First-principles data

## triclinic C$_{10}$H$_{6}$BrN$_{3}$S (space group P$\bar{1}$)
r2SCAN+rVV10 results
mean Bader basin volume (C): 10.4 Å³
mean Bader basin volume (H): 6.5 Å³
mean Bader basin volume (N): 12.6 Å³
mean Bader basin volume (S): 24.2 Å³
mean Bader basin volume (Br): 35.7 Å³

## ferroelectric (NH$_{4}$)$_{2}$SO$_{4}$
r2SCAN+rVV10 results
electron density of states mass: 0.51 m_e
effective density of conduction states at 300 K: 9.3e+18 per cm³
distance to the next conduction band: 1.33 eV
hole mass: 19 m_e
hole density of states mass: 19 m_e
effective density of valence states at 300 K: 2.1e+21 per cm³

## Rb2Be3Se4 (space group Ibam)
r2SCAN meta-GGA results
energy of formation: -1.12 eV per atom

## hexagonal Na$_{3}$Sr$_{3}$Sb$_{2}$As (space group P$\bar{6}$2m)
r2SCAN+rVV10 results
electrons per atom (filled shells, Sb 5s): 1.8
band centre from the valence band top (filled shells, Sb 5s): -8.01 eV
electrons per atom (filled shells, Sb 5p): 4.9
band centre from the valence band top (filled shells, Sb 5p): -1.10 eV
electrons per atom (filled shells, As 4s): 1.8
band centre from the valence band top (filled shells, As 4s): -9.29 eV